Within r2SCAN+U, monoclinic copper cobalt rhodium oxide (Cu3CoRh2O6) [C2/m] (temperature: 300) is found to have a κ_L along c at 300 K (r2SCAN+U, phonon BTE) of 54.25 W/mK.

2H-YCuO2 (temperature: 300) was studied in r2SCAN+U, where its κ_L along c at 300 K (r2SCAN+U, phonon BTE) equals 29.84 W/mK.

Within r2SCAN+U, CuBe2AlO4 [P-3m1] (temperature: 300) is found to have a κ_L along c at 300 K (r2SCAN+U, phonon BTE) of 55.22 W/mK.

trigonal platinum hafnium titanium oxide (PtHfTiO6) [P312] (temperature: 300) was studied in r2SCAN+U, where its κ_L along c at 300 K (r2SCAN+U, phonon BTE) equals 11.88 W/mK.

tetragonal beryllium tungstate [I4_1/amd] (temperature: 300, grain: 20) was studied in r2SCAN+U, where its κ_L along c at 300 K (r2SCAN+U, phonon BTE) equals 20.16 W/mK.

When Cu2O (Pn-3m) is measured, the thermal conductivity is 5.58 W/(m K) (cuprite, 299 K). Cu2O [Pn-3m] (temperature: 300, grain: 50) was studied in r2SCAN+U, where its κ_L along c at 300 K (r2SCAN+U, phonon BTE) equals 2.96 W/mK and its proportion of r2SCAN+U κ_lat remaining with grain-boundary scattering in 50 nm grains at 300 K equals 87 %.

tetragonal CuBO2 [I-4m2] (temperature: 300, grain: 20) was studied in r2SCAN+U, where its κ_L along c at 300 K (r2SCAN+U, phonon BTE) equals 53.76 W/mK.

Within r2SCAN+U, monoclinic cesium copper oxide (CsCuO) [P2_1/c] (temperature: 300) is found to have a κ_L along c at 300 K (r2SCAN+U, phonon BTE) of 0.34 W/mK.

orthorhombic yttrium nickel indium oxide (YNi2InO7) [Imma] (temperature: 300) was studied in r2SCAN+U, where its κ_L along c at 300 K (r2SCAN+U, phonon BTE) equals 4.23 W/mK.

BaCu2O4 [P4/mnc] (temperature: 300) was studied in r2SCAN+U, where its κ_L along c at 300 K (r2SCAN+U, phonon BTE) equals 27.49 W/mK.

Within r2SCAN+U, tetragonal AgPb2Zn2GaW2O12 [I4_1/acd] (temperature: 300) is found to have a κ_L along c at 300 K (r2SCAN+U, phonon BTE) of 1.12 W/mK.

Within r2SCAN+U, CoAlO3 [R-3] (temperature: 300, grain: 20) is found to have a κ_L along c at 300 K (r2SCAN+U, phonon BTE) of 43.03 W/mK.